Calculated properties

RPA+rSE@PBEsol//r²SCAN+rVV10 gives SiH₂Cl₂ on the bare (101) surface of anatase TiO₂ (undissociated, 0.86 molecules/nm²) (remark: not checked against measurements; at best metastable, as a reacted form is lower in r2SCAN+rVV10) an adsorption energy (negative if bound) of -0.82 eV.